First-principles data

InAg5Ca (I-4m2, no. 119), neutral In vacancy defect, 28-atom cell / r2SCAN / mean radial shift ⟨Δr⟩ of the defect's first neighbours (negative if inward) -0.065 Å / maximum host-atom displacement Δr_max 0.173 Å
ordered W0.25Mo0.75C (Pmn21, no. 31), neutral C vacancy defect (next to 4 Mo and 2 W), 32-atom cell / r2SCAN / mean radial shift ⟨Δr⟩ of the defect's first neighbours (negative if inward) 0.016 Å / maximum host-atom displacement Δr_max 0.032 Å
NiCo3P4 (Pm, no. 6), neutral P vacancy defect (next to 5 Co and 1 Ni), 32-atom cell / r2SCAN / mean radial shift ⟨Δr⟩ of the defect's first neighbours (negative if inward) 0.131 Å / maximum host-atom displacement Δr_max 0.180 Å
Hf3ZrCo4 (R-3m), neutral Co-on-Hf antisite (site 2 of 2), 32-atom cell / r2SCAN / mean radial shift ⟨Δr⟩ of the defect's first neighbours (negative if inward) 0.016 Å / maximum host-atom displacement Δr_max 0.109 Å
ordered Mg0.25Hg0.25Zn0.5Te (P3m1, no. 156), neutral Hg antisite on the Mg site, 32-atom cell / r2SCAN / mean radial shift ⟨Δr⟩ of the defect's first neighbours (negative if inward) 0.046 Å / maximum host-atom displacement Δr_max 0.067 Å
Hf2Y2N3 (C2/m, no. 12), neutral Y vacancy defect, 35-atom cell / r2SCAN / mean radial shift ⟨Δr⟩ of the defect's first neighbours (negative if inward) 0.134 Å / maximum host-atom displacement Δr_max 0.196 Å
beta-mercury tetraborate, neutral Hg vacancy defect, 48-atom cell / r2SCAN / mean radial shift ⟨Δr⟩ of the defect's first neighbours (negative if inward) 0.088 Å / maximum host-atom displacement Δr_max 0.175 Å
ordered MgZr0.5Ti0.5N2 (P2/m, no. 10), neutral Zr vacancy defect, 48-atom cell / r2SCAN / mean radial shift ⟨Δr⟩ of the defect's first neighbours (negative if inward) 0.080 Å / maximum host-atom displacement Δr_max 0.143 Å
Co3Ag2Cu3 (Cm), neutral Co-on-Ag antisite (site 2 of 2), 24-atom cell / PBEsol / mean radial shift ⟨Δr⟩ of the defect's first neighbours (negative if inward) -0.080 Å / maximum host-atom displacement Δr_max 0.185 Å
ordered Zr0.5Ti1.5VSi3 (Pm, no. 6), neutral Si vacancy defect (next to 4 Si and 8 Ti), 24-atom cell / r2SCAN / mean radial shift ⟨Δr⟩ of the defect's first neighbours (negative if inward) -0.010 Å / maximum host-atom displacement Δr_max 0.293 Å
Mg8Bi (I4/mmm), neutral Bi vacancy, 72-atom cell / r2SCAN / mean radial shift ⟨Δr⟩ of the defect's first neighbours (negative if inward) -0.075 Å / maximum host-atom displacement Δr_max 0.086 Å
Ga5In2Sb7 (P1, no. 1), neutral Sb vacancy defect (site 3 of 7), 28-atom cell / r2SCAN / mean radial shift ⟨Δr⟩ of the defect's first neighbours (negative if inward) -0.321 Å / maximum host-atom displacement Δr_max 1.399 Å
BiNi2Sc5 (I4/mcm, no. 140), neutral Ni vacancy defect, 32-atom cell / r2SCAN / mean radial shift ⟨Δr⟩ of the defect's first neighbours (negative if inward) 0.053 Å / maximum host-atom displacement Δr_max 0.176 Å
Pd6TiSr (P4/mmm, no. 123), neutral Pd vacancy defect (next to 8 Pd and 4 Sr), 32-atom cell / r2SCAN / mean radial shift ⟨Δr⟩ of the defect's first neighbours (negative if inward) -0.017 Å / maximum host-atom displacement Δr_max 0.127 Å
Al3Ca2Si4 (P21, no. 4), neutral Al vacancy defect (7-fold site), 36-atom cell / r2SCAN / mean radial shift ⟨Δr⟩ of the defect's first neighbours (negative if inward) -0.004 Å / maximum host-atom displacement Δr_max 0.110 Å
Zr7C2N5 (P-1, no. 2), neutral Zr vacancy defect (next to 3 C and 3 N), 28-atom cell / r2SCAN / mean radial shift ⟨Δr⟩ of the defect's first neighbours (negative if inward) 0.118 Å / maximum host-atom displacement Δr_max 0.152 Å
ordered In0.25Ga0.75Sb (R3m, no. 160), neutral In vacancy defect (site 2 of 2), 48-atom cell / PBEsol / mean radial shift ⟨Δr⟩ of the defect's first neighbours (negative if inward) -0.519 Å / maximum host-atom displacement Δr_max 0.540 Å
Fe3Pt (Pm-3n), neutral Fe-on-Pt antisite, 32-atom cell / r2SCAN / mean radial shift ⟨Δr⟩ of the defect's first neighbours (negative if inward) -0.051 Å / maximum host-atom displacement Δr_max 0.055 Å
ordered ZnS0.25Se0.75 (I-42m, no. 121), neutral Se vacancy defect (site 1 of 2), 32-atom cell / r2SCAN / mean radial shift ⟨Δr⟩ of the defect's first neighbours (negative if inward) -0.148 Å / maximum host-atom displacement Δr_max 0.755 Å
Sc5GeSe5 (P-1, no. 2), neutral Se vacancy defect (site 1 of 3), 33-atom cell / r2SCAN / mean radial shift ⟨Δr⟩ of the defect's first neighbours (negative if inward) 0.266 Å / maximum host-atom displacement Δr_max 0.274 Å
PtK4P2 (R-3m, no. 166), neutral Pt antisite on the P site, 28-atom cell / r2SCAN / mean radial shift ⟨Δr⟩ of the defect's first neighbours (negative if inward) 0.130 Å / maximum host-atom displacement Δr_max 0.130 Å
HgK2Cs2As2 (R-3m, no. 166), neutral As vacancy defect, 28-atom cell / r2SCAN / mean radial shift ⟨Δr⟩ of the defect's first neighbours (negative if inward) -1.304 Å / maximum host-atom displacement Δr_max 1.304 Å
ordered Hg0.5Zn0.5C2N2Se2 (P1, no. 1), neutral N vacancy defect, 28-atom cell / HSE06 / mean radial shift ⟨Δr⟩ of the defect's first neighbours (negative if inward) -0.768 Å / maximum host-atom displacement Δr_max 0.881 Å
ordered Y3Sc0.5In0.5N4 (P2/m, no. 10), neutral Y vacancy defect (site 4 of 4), 32-atom cell / r2SCAN / mean radial shift ⟨Δr⟩ of the defect's first neighbours (negative if inward) 0.160 Å / maximum host-atom displacement Δr_max 0.161 Å